DFT results

Si, substitutional S (SSi), charge +1, spin 1/2, about C3v symmetry, nucleus: Si with 4 Si at 2.35 to 2.37 Å, 2.35 Å from the atom with the most spin, mean of 9 alike by DD-PBE0 on HSE06 geometries => atomic spin population (Voronoi partitioning) 0.009 electrons